IrNiCuAl [F-43m] by HSE06 (remark: without LO-TO splitting) => highest Γ-point phonon frequency 319 1/cm
SnGaInSrO6 [R3, no. 146] by r²SCAN (remark: without LO-TO splitting) => highest Γ-point phonon frequency 666 1/cm